Compound; Symmetry; Case; Functional; Calculated largest gap near E_F [eV]; Calculated energy gap between occupied and unoccupied states [eV]
MgSc2GeO6; R3; yttrium substituting for scandium (site 1 of 2), 1 of 14 replaced; r2SCAN meta-GGA; 5.033; 5.033